binary-encounter-Bethe (BEB) theory on G0W0 levels//ωB97X-D3(BJ) gives gaseous PtOF2 (name: difluorooxoplatinum) (remark: not checked against measurements) a total ionization cross section at an incident electron energy of 100 eV of 9.29 Å², a total ionization cross section at an incident electron energy of 200 eV of 8.25 Å², a total ionization cross section at an incident electron energy of 500 eV of 5.33 Å² and a total ionization cross section at an incident electron energy of 1000 eV of 3.37 Å².
binary-encounter-Bethe (BEB) theory on G0W0 levels//ωB97X-D3(BJ) gives gaseous OsOF4 (name: tetrafluorooxoosmium) (remark: not checked against measurements) a total ionization cross section at an incident electron energy of 100 eV of 10.5 Å², a total ionization cross section at an incident electron energy of 200 eV of 9.66 Å², a total ionization cross section at an incident electron energy of 500 eV of 6.39 Å² and a total ionization cross section at an incident electron energy of 1000 eV of 4.07 Å².
binary-encounter-Bethe (BEB) theory on G0W0 levels//ωB97X-D3(BJ) predicts that gaseous SiN (name: silicon mononitride) (remark: not checked against measurements) has a total ionization cross section at an incident electron energy of 100 eV of 5.11 Å², a total ionization cross section at an incident electron energy of 200 eV of 3.91 Å², a total ionization cross section at an incident electron energy of 500 eV of 2.23 Å² and a total ionization cross section at an incident electron energy of 1000 eV of 1.33 Å².
binary-encounter-Bethe (BEB) theory on G0W0 levels//ωB97X-D3(BJ) predicts that gaseous SnCl3(NCO) (name: trichloro(isocyanato)tin) (remark: not checked against measurements) has a total ionization cross section at an incident electron energy of 100 eV of 16.7 Å², a total ionization cross section at an incident electron energy of 200 eV of 13.2 Å², a total ionization cross section at an incident electron energy of 500 eV of 7.71 Å² and a total ionization cross section at an incident electron energy of 1000 eV of 4.66 Å².
binary-encounter-Bethe (BEB) theory on G0W0 levels//ωB97X-D3(BJ) gives gaseous BEtCl2 (name: dichloro(ethyl)borane) (remark: not checked against measurements) a total ionization cross section at an incident electron energy of 100 eV of 13.8 Å², a total ionization cross section at an incident electron energy of 200 eV of 10.7 Å², a total ionization cross section at an incident electron energy of 500 eV of 6.18 Å² and a total ionization cross section at an incident electron energy of 1000 eV of 3.71 Å².
binary-encounter-Bethe (BEB) theory on G0W0 levels//ωB97X-D3(BJ) predicts that gaseous SbO(OH)2 (name: dihydroxooxoantimony) (remark: not checked against measurements) has a total ionization cross section at an incident electron energy of 100 eV of 9.35 Å², a total ionization cross section at an incident electron energy of 200 eV of 7.78 Å², a total ionization cross section at an incident electron energy of 500 eV of 4.75 Å² and a total ionization cross section at an incident electron energy of 1000 eV of 2.92 Å².